Calculated properties

Q: What does r²SCAN give for In₆Se₇ in P2₁/m, No. 11?
A: The shortest bond length from Se to its first coordination sphere is 2.654 Å and the largest Se–ligand distance in the first coordination shell is 3.155 Å.